## Cu4SnGeS2Te4 (Pmm2), 1 + 1 superlattice
SG4 results
density of states within about 0.4 eV of the Fermi level: 0.294 states/eV per atom

## NaCuClI (P3m1)
PET-OMat-S (machine-learned potential) results
elastic constant C11: 37.94 GPa
elastic constant C12: 23.78 GPa
elastic constant C13: 16.42 GPa
elastic constant C33: 27.62 GPa
elastic constant C44: 0.03 GPa
highest zone-centre vibration of the computed cell: 222.8 cm⁻¹

## ZrTiTa₂Co₂ (Cmmm), superlattice, 1/1 stacking
DFT (LDA) results
remark: doubtful: it includes the strain energy of another functional's geometry
formation energy: -0.3 eV/atom

## LaAg2In2 (I4/mmm)
TM results
density of states within about 0.4 eV of the Fermi level: 0.616 states/eV per atom

## TiNb₂Mo₃ (Cmmm)
OFR2 results
density of states within about 0.4 eV of the Fermi level: 1.077 states/eV per atom

## ZrNi₂SiGe (I4mm), superlattice, 3/3 stacking
DFT-PBEsol results
formation energy: -0.8 eV/atom

## La₂NiPtGe₄ (Amm2), superlattice, 1/1 stacking
optB86b-vdW results
remark: doubtful: it includes the strain energy of another functional's geometry
formation energy: -0.9 eV/atom

## InGaBiAs (P4̄m2), superlattice, 2/2 stacking
PET-MAD-S 1.6 (machine-learned potential) results
elastic constant C44: 33.51 GPa
Poisson's ratio (Hill average): 0.278
longitudinal speed of sound in a polycrystal: 3.502 km/s
transverse speed of sound in a polycrystal: 1.941 km/s
elastic Debye temperature: 206.9 K

## CoNi (P4/nmm), superlattice, 4/4 stacking
DFT-PBEsol results
volume: 10 Å³/atom

## Hf₄Cr₂ZnCd (Pmmm), superlattice, 2/2 stacking
MACE-MPA-0 (machine-learned potential) results
formation energy: 0.0 eV/atom

## CuAgAl2O4 (R-3m), 2 + 2 superlattice
DFT (r2SCAN) results
density: 5.747 g/cm³
mean distance to the nearest neighbour: 1.918 Å
lattice constant a: 2.863 Å
lattice constant c: 70.69 Å
mean distance from Cu to its 2 nearest neighbours: 1.865 Å
mean distance from Ag to its 2 nearest neighbours: 2.110 Å

## V₆GaNi (Pm3̄), superlattice, 1/1 stacking
DFT (r2SCAN) results
volume: 13 Å³/atom